Calculations on acetylacetonate release Rh(C2H4)2(acac)* → Rh(C2H4)2* + acac* on rhodium (111) (acac: acetylacetonate) with optB88-vdW//rev-vdW-DF2 (remark: this method puts whole depositions too far uphill) yield a reaction energy E_rxn, non-interacting separate adsorbates of 0.07 eV.

With r²SCAN with semicore states, we obtain for an In atom (bonded to 5 O at 2.09 to 2.26 Å) in am-In2O3 (pristine structure from quench run 4) (remark: such values missed their lab check, which had only other elements; a learned potential made the glass) a ¹¹⁵In nuclear quadrupole coupling constant (C_Q) of 169 MHz.

With r²SCAN+rVV10, we obtain for wurtzite Al0.83Sc0.17N with La on 8.33% of the cation sites (stress-free, one quasi-random Al36Sc8La4N48 cell) a ρ of 3.788 g/cm3, an effective frequency of polar phonons polarized perpendicular to c of 566 1/cm and an effective polar phonon frequency parallel to c of 475 1/cm.

Calculations on the gas-phase dissociative ionization e⁻ + MoCp(allyl)(CO) → MoCp(CO)⁺ + allyl + 2 e⁻ with B2GP-PLYP-D3(BJ)//ωB97X-D3(BJ) (remark: not checked against measurements; a ground state's spin is unsure) yield a thermochemical threshold at 0 K of 10.11 eV.

With DFT-PBEsol, we obtain for Ru on Al's site in θ-CuAl2 (space group I4/mcm) (remark: not checked against measurements) a minimum principal component of the elastic dipole tensor (positive = expansive) of -9.2 eV, an intermediate eigenvalue of the elastic dipole tensor (positive for lattice expansion) of -2.0 eV and a highest principal component of the elastic dipole tensor, P_max (positive for expansion of the host) of -1.2 eV.

With ωB97X-D3(BJ), we obtain for gaseous W(CO)4(CNMe)⁺ (doublet, cation of: tetracarbonyl(methyl isocyanide)tungsten) a charge on the W atom from Hirshfeld population analysis (HPA) of 0.31 e, a lowest sum of C and O Hirshfeld charges within one carbonyl ligand of 0.07 e, a most positive Hirshfeld fragment charge of any coordinated CO of 0.13 e, a Hirshfeld charge on the methyl isocyanide ligand of 0.35 e, an unpaired spin population on tungsten from Hirshfeld analysis of 0.66 and a lowest CO ligand spin population (Hirshfeld) of 0.00.

With LDA on rescaled PBEsol geometries, we obtain for the step along [-111] on the (211) surface of Mo (space group Im-3m) (unreconstructed, one layer high, from the vicinal (312) surface with terraces 6.6 Å wide) (remark: the same calculation in r2SCAN+rVV10 missed its lab check) a step energy per repeat unit along the edge of 176 meV and a ledge energy per unit length of 65.2 meV/Å.

With ωB97M-V//ωB97X-D3(BJ), we obtain for the gas-phase dissociation SeCl(NMe2)⁻ (in loosely held pieces) → SeCl + NMe2⁻ (remark: not checked against measurements) an energy change on dissociation at 0 K of 3.46 eV.